Simulation summary

CsAg3Se2 (space group C2/m) / r2SCANh / net spin moment: 0.00 Bohr magnetons per atom
K$_3$Ca$_2$BiO$_6$ (space group C2/m), temperature: 300, mass of: K, mass: 133.0 / Boltzmann equation in r2SCAN, with K's mass set to 133 / average lattice thermal conductivity at 300 K (BTE, r2SCAN) with the atomic mass of one element changed: 2.88 W/m-K / largest principal value of the r2SCAN BTE lattice thermal conductivity tensor at 300 K with the mass of one element artificially altered: 3.13 W/m-K / smallest principal component of the lattice thermal conductivity tensor at 300 K from the Boltzmann transport equation with r²SCAN and a modified mass for one element: 2.68 W/m-K / ratio of κ$_{ph}$ along the most conductive direction to that along the least conductive at 300 K with one element assigned a different mass (Boltzmann transport, r²SCAN meta-GGA): 1.17 / r2SCAN BTE isotope-pure κ$_{ph}$ at T = 300 K, averaged over directions, with one element assigned a different mass: 2.92 W/m-K / mean fractional linewidth ⟨Γ/ω⟩ at T = 300 K from the phonon BTE (r2SCAN, one element assigned a different mass): 1.71 %